Simulation summary

At the hybrid DFT (HSE06) level, ScInN2 in P2/m shows a calculated largest energy gap near the Fermi level of 2.693 eV and a calculated energy of the lowest unoccupied state relative to the highest occupied state of 2.693 eV.
According to DFT (r2SCAN), a substitutional Cl impurity at the O site (ClO) (next to 1 Ti and 2 Zr) in orthorhombic ordered Zr0.5Ti0.5O2 in Pmc21 (substitution level 1/16) has a total magnetic moment per cell of 1 μ_B and a maximum local spin moment of 0.257 μ_B.
At the GFN1-xTB (tight binding) level, orthorhombic ordered Si0.25Ge0.75 in Imm2 shows a Γ-point frequency of the computational cell's topmost phonon branch of 323.7 1/cm and a mixing energy relative to Ge and Si in the P63/mmc structure of -34.85 meV/atom.
According to DFT (PBEsol), the (11-20) facet of rhombohedral Cs2HF in R-3m (thickness t = 6.5 Å) has an ionization potential (IP) of 3.2 eV.